Compound & System & Method & Remark & Result \\
\hline
polar orthorhombic (Pca21) ZrO2 with Ce on 6.25% of the cation sites & (111) film at -2% biaxial strain, one quasi-random Zr30Ce2O64 cell, single domain, axis 1 the long one and 3 along the polarization as counted from fluorite & DFT (r2SCAN) & not checked against measurements & elastic constant C44 85 GPa; elastic constant C55 85 GPa; elastic constant C66 122 GPa \\
Ti(OMe)4 adsorbed on bare Co(0001) & coverage 0.68 per nm², intact & r2SCAN+rVV10 & this method missed its lab check; counts from the monomer, though the vapour can be largely dimers & adsorption energy (negative if bound) -2.09 eV \\